Formula, Case, Functional, Remark, Shortest N–Si bond length [Å], Largest bond length d(N–Si) [Å], N–Al bond length to the adsorbate [Å]
clean β-Si3N4(10-10) surface, "surface N atom (bonded to 3 Si, and to Al of the adsorbate; level with the adsorbate-free surface's top heavy atom) beside reacted AlCl3 (split into AlCl (on N) and 2 × Cl (on Si)), coverage 0.76 per nm²", r2SCAN+rVV10, other products may be lower, 1.78, 1.81, 2.20